DFT results

Sn2ZrTeSSe4 (Cm) was studied in vdW-DF2 (remark: doubtful: it includes the strain energy of another functional's geometry), where its mixing energy relative to ZrSn$_{2}$S$_{2}$Se$_{4}$ and ZrSn$_{2}$Te$_{2}$Se$_{4}$ in the Cm structure equals 16.54 meV/atom.